DFT results

- ZnSiO3 (space group Imm2), -1% (010) biaxial strain: PBEsol+D3 calculated band-gap energy 2.7 eV
- antiperovskite Ca3SnO (space group Pm-3m), +1.5% axial strain in the [001] direction: LDA calculated band-gap energy 0.0 eV
- MgZn2-type ScOs2, +0.5% axial strain in the [1-100] direction: r2SCAN ρ_calc 14.21 g cm⁻³, ⟨dNN⟩ 2.690 angstrom, d_min(Os–first shell) 2.482 angstrom, longest Os–neighbour distance in the first coordination sphere 3.079 angstrom, avg. transverse strain εT -0.193 %
- ordered Ge0.5Si0.5O2 (space group C2), -1.5% strain along [001], no Poisson relaxation: rSCAN directional harmonic mean hole mass ⟨1/mh*⟩⁻¹ 4.342 m_0
- ordered ZnS0.1Se0.8Te0.1 (space group Cm): PBEsol (remark: doubtful) directional harmonic mean hole mass ⟨1/mh*⟩⁻¹ 0.261 m_0
- ordered In0.5Al0.5N (space group P3m1), +2.25% strain along [1-100], no Poisson relaxation: HSE06@PBE calculated direct gap Eg,dir 1.984 eV [measured: In0.5Al0.5N (alloy, wurtzite, P63mc): optical gap = 2.56 eV (film, sputtered on sapphire, degenerate n-type 10^20-10^21 cm-3, Burstein-Moss shifted)]
- Li2HgSiTe4 (space group I-42m): SevenNet-0 (machine-learned potential) (remark: without LO-TO splitting) highest phonon wavenumber at q = 0 (without LO–TO splitting) 332 1/cm
- Li2BiNbO6 (space group R3), +0.5% axial strain in the [0001] direction: GLLB-SC me* 0.72 m_0
- LuTaSe4 (space group P-4m2): PBE frequency of the lowest Γ-point optical mode (negative values denote imaginary frequencies) -77.80 1/cm
- AlNbC2 (space group P-6m2): MACE-MPA-0 (machine-learned potential) frequency of the lowest Γ-point optical mode (negative values denote imaginary frequencies) -57.10 1/cm
- GeBi2Te4, atomically thin sheet: r2SCAN ionisation energy 5.4 eV
- ordered AlP0.4As0.6 (space group Imm2), constrained to the Ga5P2As3 lattice: PBEsol directional harmonic mean hole mass ⟨1/mh*⟩⁻¹ 0.394 m_0